| formula | symmetry | experiment | method | remark | magnetic moment [μB/atom] |
|---|---|---|---|---|---|
| Mg5P2Te2 | P42/nmc | - | r2SCAN+rVV10 | - | 0.00 |
| CoCuBa2N2 | Fmmm | - | r²SCAN | - | 0.00 |
| beryllium difluoride | P42/m | - | r2SCAN0 | - | 0.00 |
| TlVH | Pmm2 | - | r²SCAN | - | 0.01 |
| BaGa2TiO6 | R3m | - | r²SCAN | - | 0.00 |
| rhombohedral BiFeO3 | R3c | BiFeO3 (perovskite): saturation moment per atom = 0.01 μB (in a saturating field, 5 K, weak ferromagnetism of canted antiferromagnet, epitaxial film, SQUID magnetometry) | r2SCAN+U+rVV10 | - | 0.00 |
| YC | Pbam | - | r2SCAN+rVV10 | the magnetic order is undecided | 0.02 |
| AlZnPO | P2 | - | r2SCAN+rVV10 | - | 0.00 |